First-principles data

Calculations on tetragonal (P42/nmc) HfO2 doped with 6.25 at.% Si (cation basis) (in-plane cell vectors of the polar phase's (111) plane scaled by +1% biaxial strain, own orientation of lowest energy, one special quasi-random Hf30Si2O64 cell) with r²SCAN+rVV10 (remark: the tetragonal cell is distorted, and is tetragonal only on average) yield an average QTAIM atomic charge of Si of 3.31 e, an average QTAIM atomic charge of Hf of 2.73 e and an average QTAIM atomic charge of O of -1.39 e.